| crystal | system | theory | result |
|---|---|---|---|
| an intermediate of the gas-phase silylation Ir(cod)Cp + SiH4 → Ir(SiH3)(cod) + CpH | singlet, whose only reacting bonds are the old Ir-C and the new Ir-Si; cod: 1,5-cyclooctadiene | ωB97X-D3(BJ) | H-C bond distance (bond that forms during the reaction) 2.60 angstrom; Mayer bond order for the hydrogen–carbon bond established in the course of the reaction 0.00 |
| the transition state of the gas-phase protolysis Rh(EtCp)(cod) + HCOOH → Rh(HCOO)(cod) + EtCpH | singlet path; EtCpH: 1-ethylcyclopentadiene, cod: 1,5-cyclooctadiene | ωB97X-D3(BJ) | H-C distance (forming bond) 1.41 angstrom; H–C Mayer bond order (forming bond) 0.43 |
| transition state of the gas-phase silylation Sc(Me-amd)Cp2 + SiH4 → Sc(Me-amd)(SiH3)Cp + CpH | singlet path; Me-amd: N,N'-dimethylacetamidinate | ωB97X-D3(BJ) | H-C distance (forming bond) 1.22 angstrom; H–C Mayer bond order (forming bond) 0.64 |
| transition state of the gas-phase protolysis RuCp2 + CH3C(O)OH → Ru(CH3C(O)O)Cp + CpH | singlet PES | ωB97X-D3(BJ) | H-C distance (forming bond) 1.15 angstrom; H–C Mayer bond order (forming bond) 0.79 |
| transition state of the gas-phase reaction Ru(C2H5)Cp(CO)2 + Si(NH2)(OSiH3)3 → Ru(NHSi(OSiH3)3)Cp(CO)2 + C2H6 | singlet path, step 3 of 3; second reactant: a molecular model of an amino group on oxide; surface modeled: silicon oxynitride | ωB97X-D3(BJ) | H-C bond distance (bond that forms during the reaction) 1.10 angstrom; Mayer bond order for the hydrogen–carbon bond established in the course of the reaction 0.96 |
| gas-phase protolysis NbCp(CO)4 + HCOOH → Nb(HCOO)(CO)4 + CpH | - | ωB97X-D3(BJ) | length of the new hydrogen–carbon bond in the second reaction product 1.11 angstrom; MBO of the newly formed H–C bond in product 2 0.92 |